Calculated properties

Sn₃Y₂La₃ (space group P6₃/mcm) by r²SCAN → unsigned on-site spin magnetic moment (La, w/ SOC) 0.21 μ_B, unsigned on-site spin magnetic moment (Y, w/ SOC) 0.24 μ_B, net spin moment with SOC 2.55 μB per formula unit
Ga₅La₃SiO₁₄ (space group P3) by r²SCAN shifted to the HSE06 gap → E_onset (direct absorption, α = 1/μm) 5.67 eV, calculated onset–gap separation (E_onset − E_gap) 0.14 eV, E_onset (direct absorption, α = 10/μm) 6.45 eV, α_dir(589 nm) 0.00 per μm, photovoltaic efficiency limit of a 0.5 μm film from direct optical transitions 0.0 %
NpLiKBr₅ (space group C2/c) by r²SCAN+U → ⟨q_Bader⟩(K) 0.88 e, ⟨q_Bader⟩(Li) 0.90 e, ⟨q_Bader⟩(Np) 2.01 e, ⟨q_Bader⟩(Br) -0.76 e
Zn₉Zr₂Y (space group R3̄m) by r²SCAN → N_4d(EF) of Y in states/(eV·Y atom) 0.81, N_4d(EF) of Zr in states/(eV·Zr atom) 1.14, N_3d(EF) of Zn in states/(eV·Zn atom) 0.012
InPb₂TlF₈ (space group P2/m) by r²SCAN → ΔE(VB1–VB2) 0.72 eV
chalcopyrite SnZnP₂ by r²SCAN → ab-plane hole mass 0.41 m0, hole mass parallel to the c-axis 0.42 m0
CoZnBa₂O₂Te₂ (space group P3m1) by r²SCAN+rVV10 → net magnetization 0.00 μB/atom
UNiSr₂O₆ (space group P2₁/c) by HSE06 → calculated minimum direct band gap 3.28 eV, calculated band-gap energy (incl. SOC) 2.99 eV